Calculated properties

OH/NH-terminated β-Si₃N₄(0001) with 6.0 OH nm⁻² and 6.0 NH nm⁻², C atom (bonded to 3 H and Ga; one of 3 alike) of intact adsorbed GaMe3, θ = 0.67 nm⁻² by PBEsol ΔSCF on r2SCAN+rVV10 geometries (remark: its lab check passed, but had no case like this; the surface is metastable, as it has a lower form) -> core-level C 1s binding energy (from the vacuum level of the adsorbate-free surface, calibrated to one measured line) 288.86 eV
amorphous oxide of Ga and Zn in the atomic ratio 1:1, O atom (bonded to 1 Ga and 2 Zn; to 2 Ga and 2 Zn without the defect; 3.23 Å from the defect) at interstitial H (charge -1; as a hydroxyl; nearest metals Zn at 2.2 Å, Zn at 2.5 Å, Ga at 2.7 Å, Ga at 2.8 Å and Ga at 3.0 Å) by r2SCAN meta-GGA (remark: such values missed their lab check; a learned potential made the glass; metals trap two of the electrons) -> quadrupole coupling C_Q of ¹⁷O -3.37 MHz, field-gradient asymmetry η 0.86
the reaction cyclo[CH(O)CHCHCH2CHCH]* + O* → cyclo[CH(O)CHCHCHCHCH]* + OH* on Ir(100) by harmonic transition-state theory on optB88-vdW//rev-vdW-DF2 (remark: the same calculation in rev-vdW-DF2 missed its lab check on barriers) -> log10 of the forward rate constant in s⁻¹ (200 °C, per site at unit coverages) 3.8, log10 of the forward rate constant in s⁻¹ (300 °C, per site at unit coverages) 5.5, log10 of the forward rate constant in s⁻¹ (400 °C, per site at unit coverages) 6.7, log10 of the backward rate constant in s⁻¹ (300 °C, per site at unit coverages) 2.0
one F atom on free-standing monolayer 1H-MoS2 with two S vacancies, one in each face and as close as they can be by rev-vdW-DF2 on r2SCAN+rVV10 geometries (remark: r2SCAN+rVV10 missed the one such barrier measured; bonds of the sheet break open; partly strain, at r2SCAN+rVV10's lattice constant) -> energy relative to the free atom (at the transition state for passing through) -2.28 eV, energy relative to ½ F2 (at the transition state for passing through) -1.10 eV, energy relative to an adatom on the pristine sheet (at the transition state for passing through) -0.55 eV
monoclinic HfO2 in P21/c, In on Hf's site next to interstitial H, net spin 1 μB at charge -1 and 0 μB at charge -2, in a metastable form at charge -1 by HSE06 hybrid DFT (remark: one charge is never the lowest (negative U); the pair isn't bound at some charges; the host also self-traps holes; such barriers missed their lab check, and real ones can be far lower) -> classical capture barrier from the configuration-coordinate curves (hole capture at charge -2) 0.44 eV, Marcus capture barrier (hole capture at charge -2) 0.12 eV
low-density non-crystalline InGaZnO₄ (mass density 5.24 g/cm³), O atom (bonded to 1 In and 2 Zn; to 2 In and 2 Zn without the defect; 1.92 Å from the defect) at an O vacancy with one H 2.3 Å away (charge +1; as H on metal; the missing O was bonded to 1 In, 1 Ga and 1 Zn; the metals nearest to the vacant site are In at 2.1 Å, Zn at 2.4 Å, Ga at 3.3 Å, In at 3.5 Å and Zn at 3.7 Å) by LAK on r2SCAN geometries (remark: such values missed their lab check; a learned potential made the glass; includes a lasting rearrangement of the glass; the sign means little, as η is near 1) -> quadrupole coupling C_Q of ¹⁷O 5.20 MHz
oxidation of the Si-H bond in the SiGe cluster model SiH(GeH₃)(OH)-H by aqueous peracetic acid, 1 M etchant plus 3 more explicit water molecules, one-step oxidation channel, not the lowest channel identified by PBE0-D3(BJ)/SMD//B3LYP-D4 (remark: this method missed its lab check) -> Gibbs energy barrier at 25 °C (largest rise from the reactants or any minimum reached first) 102.7 kJ/mol
GaN(101̄0) terminated with one F per top Ga and one H per top N, after adsorption of 6.1 HF per nm², simulation cell with a 0.99 nm² cross-section parallel to the surface by rev-vdW-DF2//r2SCAN+rVV10 (remark: a rebuilt layer, which a real surface needn't reach) -> shift of the vacuum level from the unmodified surface (against the potential deep in the slab) 0.69 eV
added carbon atom in amorphous Ti₃₅Al₁₅N₅₀, mean over sampled cells, zero-point vibrations neglected by RPBE on rescaled r2SCAN geometries (remark: not checked against measurements; the glass itself settled at a saddle, which makes this unsure; a most stable site has a host atom moved to another place, and a lower one may have been missed; a site's energy may be too low, if the glass itself settled; an unconverged hop may be higher; the glass itself settled at a site, which makes this unsure; for H in metallic glasses such barriers are mostly above the measured ones; a learned potential made the glass) -> activation energy of diffusion 3.10 eV
ordered Mg₀.₅Zn₀.₅Se in #115, Cr substitutional on Zn, ordered alloy, elemental reference states for all atomic chemical potentials by r2SCAN+rVV10 with HSE06 band edges (remark: not checked against measurements) -> formation energy with Fermi level in mid gap 1.15 eV, most stable charge with Fermi level in mid gap 0.00 e
amorphous Ga-Zn oxide (Ga:Zn = 1:5), Zn atom (bonded to 4 O; 3.19 Å from the defect) at interstitial H (charge -1; as H on metal; nearest metals Zn at 1.6 Å, Zn at 1.6 Å, Zn at 2.8 Å, Zn at 2.9 Å and Zn at 3.2 Å) by HSE06 on r2SCAN geometries (remark: such values missed their lab check; a learned potential made the glass; usually not the lowest form at this charge; includes a lasting rearrangement of the glass) -> quadrupole coupling C_Q of ⁶⁷Zn -15.4 MHz
NO on unpassivated MgO(100), not dissociated, surface concentration 0.71E14 cm-2 by rev-vdW-DF2//r2SCAN+rVV10 (remark: not checked against measurements) -> adsorption energy (negative if bound) -0.32 eV
beta-Ga₂O₃, Si substitutional on Ga complexed with a Zn substitutional on Ga, charge +1, spin 1/2, on the Ga site with 4 O at a mean 1.84 Å and the Ga site with 4 O at a mean 1.84 Å, about C1 symmetry, nucleus: Ga with 4 O at 1.82 to 1.87 Å, 3.26 Å from the atom with the most spin by PBEsol on HSE06 geometries (remark: the sign means little, as η is near 1) -> quadrupole coupling eQVzz/h of ⁶⁹Ga 18.9 MHz
self-supporting (101)-cut sheet of tetragonal anatase (I41/amd) TiO₂ made up of 6 layers of cations, unpassivated slab, 2×1 in-plane supercell, 1 Ge in place of Ti per 39 Å², dopants in the second cation plane by one-shot HSE06 on r2SCAN+rVV10 orbitals and geometries (remark: the same calculation in r2SCAN+rVV10 missed its lab check) -> segregation energy from the film's middle (negative if favorable) -0.032 eV per Ge
antipolar orthorhombic (Pbca) ZrO2 with Ca on 3.12% of the cation sites and Nb on 6.25% of the cation sites, stress-free, one quasi-random Zr29Nb2CaO64 cell by DFT-LDA (remark: not checked against measurements) -> calculated band gap (counting any defect levels) 3.21 eV
GaP, interstitial B diffusion, path: the lowest for long-range travel, charge -1 by DFT (PBEsol) (remark: a rival form or path lies close; not checked against measurements) -> migration volume (positive if pressure raises the barrier) 4.2 Å³, slope of the migration barrier with tensile biaxial strain in the (001) plane (minimum over orientations) -109 meV/%, slope of the migration barrier with tensile biaxial strain in the (001) plane (maximum over orientations) 84 meV/%, slope of the migration barrier with tensile strain under uniaxial stress along [110] (minimum over orientations) -102 meV/%, slope of the migration barrier with tensile strain under uniaxial stress along [110] (maximum over orientations) 42 meV/%
In-Ga-Zn oxide (amorphous, 2:1:1 metal atomic ratio), metal with a share of the trapped electrons at an O vacancy (charge 0) by r2SCAN meta-GGA (remark: such values missed their lab check, which had only other elements; a learned potential made the glass; some sites may ionize in a larger cell; some sites include a lasting rearrangement of the glass) -> size of the quadrupole coupling C_Q of ¹¹⁵In (mean over 35 sites where that is In) 237 MHz, size of the quadrupole coupling C_Q of ¹¹⁵In (lowest of 35 sites where that is In) 129 MHz, size of the quadrupole coupling C_Q of ¹¹⁵In (highest of 35 sites where that is In) 405 MHz, scatter (1σ) of the size of the quadrupole coupling C_Q of ¹¹⁵In (over 35 sites where that is In) 76 MHz, size of the quadrupole coupling C_Q of ¹¹⁵In (mean over the 20 sites where it's bonded to 4 O) 237 MHz
the aqueous cleavage of the Si-N bond of Si(NH2)3-N(SiH3)2 (a cluster model of silicon nitride) by H2O2 (keeping its O-O bond), 3 further explicit waters, etchant at 1 mol/L, associative path by LC-ωPBE-D3(BJ)/SMD//B3LYP-D4 (remark: this method missed its lab check; no saddle was found, so a constrained structure stands in for it) -> Gibbs energy of the fourth transition state relative to the separated reactants (Si-N breaks, 25 °C) 56.8 kJ/mol
an extra K atom in amorphous Ta50Si20N30, relaxed from the largest voids, mean over sites by RPBE on r2SCAN geometries (remark: not checked against measurements; a learned potential made the glass) -> solution energy (against bulk K) 3.31 eV
initially bare α-quartz SiO2(0001), closed by siloxane bridges, then modified (added HF: 4.9 per nm²), recoil ejection of Si(OH)2 from the surface, kick along the outward normal to the group Si(OH)2 as a whole, which has 2 Si-O bonds to the surface and whose Si lies 1.32 Å below the highest atom, 1.44 nm² cell at 0 K, one trajectory after a recoil of 19.47 eV, the departing fragment being the kicked atoms with any ligands that hung on them, less any that have broken away by r2SCAN molecular dynamics -> kinetic energy of the departing fragment along the normal (at 6.94 fs) 16.79 eV, kinetic energy of the departing fragment along the normal (at 14.11 fs) 12.58 eV, kinetic energy of the departing fragment along the normal (at 23.1 fs) 8.20 eV, kinetic energy of the departing fragment along the normal (at 34.56 fs) 4.25 eV, kinetic energy of the departing fragment along the normal (at 54.28 fs) 0.80 eV, kinetic energy of the departing fragment along the normal (at 81.61 fs) 0.60 eV
the reaction SiH2F2* → SiH2F* + F* on Si-terminated HfSi(210) (axes b < c < a) by rev-vdW-DF2 (remark: not checked against measurements) -> reaction energy (each species adsorbed separately) -0.06 eV
elementary step HCHO* → CH₂* + O* on Cl-covered Ru(0001) with 5.9 preadsorbed Cl atoms per nm², 1.02 nm² of surface per periodic cell by optB88-vdW//rev-vdW-DF2 (remark: not checked against measurements) -> reaction energy (each species adsorbed separately) -0.81 eV
wurtzite AlN in P63mc, Hf on Al's site next to Y on Al's site, charge +1, atom: Y with 5 N at 2.15 to 3.03 Å, part of the defect by HSE06 ΔSCF on r2SCAN geometries (remark: such values missed their lab check, which had only other elements) -> core-level Y 3d binding-energy shift (relative to Y on Al's site at charge 0) 0.59 eV
zinc-blende SiC, Mg substitutional on Si, 3C polytype, charge 0, spin 1, about C3v symmetry, nucleus: C with 4 Si at 1.88 to 1.89 Å, 2.92 Å from the atom with the most spin, mean of 6 alike by HSE06 hybrid DFT -> isotropic ¹³C hyperfine coupling a 5.20 MHz, axial ¹³C hyperfine coupling b (A∥ = a + 2b) 2.67 MHz, net spin on the atom (in its Voronoi cell) 0.047 electrons, net s spin on the atom (in its PAW sphere) 0.002 electrons, net p spin on the atom (in its PAW sphere) 0.028 electrons